Computed values

| Compound | System | Theory | Remark | O 1s XPS shift due to final-state effects, measured from the substrate's own peak [eV] |
|---|---|---|---|---|
| hydroxylated wurtzite ZnO(0001), with 5.6 bridging OH per nm² | surface O atom (bonded to H and Zn, and to Si of the adsorbate; donating an H bond to O; 0.5 Å above the adsorbate-free surface's top heavy atom) beside intact adsorbed SiMe2(NMe2)2, coverage 0.92 per nm² | r2SCAN ΔSCF on r2SCAN+rVV10 geometries | its lab check passed, but had no case like this; the slab has an unscreened polarization field; a bond of the surface opens | 1.16 |